DFT results

HSE06+D3(BJ) predicts that a W vacancy near the interface of amorphous Al2O3 on monolayer WSe2 (z = 3.2 Å into the ML WSe2 from interface 2, site with 6 Se nearest neighbours) (remark: one site in one model; one charge is only metastable; this method missed its lab check) has a Franck–Condon level for the +1 → 0 charge change, measured up from the VBM of monolayer WSe2 of 0.21 eV, a lattice relaxation energy following the vertical +1 → 0 transition of 0.33 eV, a Franck–Condon level for the 0 → +1 charge change, measured up from the VBM of monolayer WSe2 of -0.37 eV, a lattice relaxation energy following the vertical 0 → +1 transition of 0.25 eV and a mass-weighted atomic displacement on charge capture or emission, ΔQ (+1/0) of 7.4 amu^½ Å.